According to transition-state theory on r2SCAN+rVV10, the reaction GeH3SiH3(g) → GeH2SiH3* + H* (dissociative adsorption) at neighbouring atoms of two dimers in one row (bare Ge and bare Ge) on clean Ge(001)-2×1 (2.56 nm² cell) (remark: this method missed its lab check on barriers) has a lg(r/s⁻¹) per free surface site, gas → TS, 1 Torr, 300 °C of 1.6, a lg(r/s⁻¹) per free surface site, gas → TS, 1 Torr, 400 °C of 1.5, a lg(r/s⁻¹) per free surface site, gas → TS, 1 Torr, 500 °C of 1.4, a log₁₀ of the first-order rate constant for reaction from the adsorbed state, in s⁻¹, at 300 °C of 7.9, a log₁₀ of the first-order rate constant for reaction from the adsorbed state, in s⁻¹, at 400 °C of 8.4 and a log₁₀ of the first-order rate constant for reaction from the adsorbed state, in s⁻¹, at 500 °C of 8.9. According to transition-state theory on rev-vdW-DF2//r2SCAN+rVV10, the etch step (*O)SiF2(CH3) + HF(g) → *OH + SiF3(CH3)(g) (HF breaking the last Si-O back bond) on single-silanol-terminated (101) surface of α-cristobalite SiO₂ with a hydroxyl density of 4.9 nm⁻² (periodic slab with a lateral area of 1.63 nm²) (remark: r2SCAN+rVV10 missed its lab check on barriers) has a common logarithm of the rate in s⁻¹ per empty site for crossing the barrier from the gas at 1 Torr and 25 °C of -7.9, a common logarithm of the rate in s⁻¹ per empty site for crossing the barrier from the gas at 1 Torr and 250 °C of -3.6, a common logarithm of the rate in s⁻¹ per empty site for crossing the barrier from the gas at 1 Torr and 600 °C of -1.3, a base-10 logarithm of the first-order rate constant in s⁻¹ for reaction of the adsorbed reactant at 25 °C of -6.3, a base-10 logarithm of the first-order rate constant in s⁻¹ for reaction of the adsorbed reactant at 250 °C of 1.5 and a base-10 logarithm of the first-order rate constant in s⁻¹ for reaction of the adsorbed reactant at 600 °C of 5.6.